compound; system; theory; remark; electronic energy difference (sextet minus quartet) [eV]
gaseous W(PF3)2⁺; quartet, cation of: bis(trifluorophosphine)tungsten; B2GP-PLYP-D3(BJ)//ωB97X-D3(BJ); a ground state's spin is unsure; 0.18
gaseous NbH⁻; quartet, anion of: niobium monohydride; PBE0-D3(BJ)//ωB97X-D3(BJ); a ground state's spin is unsure; -0.17
gaseous W(OH); name: hydroxotungsten; B2GP-PLYP-D3(BJ)//ωB97X-D3(BJ); a ground state's spin is unsure; 0.02
gaseous CoO2; name: cobalt dioxide; r2SCAN-D4//ωB97X-D3(BJ); a ground state's spin is unsure; 0.32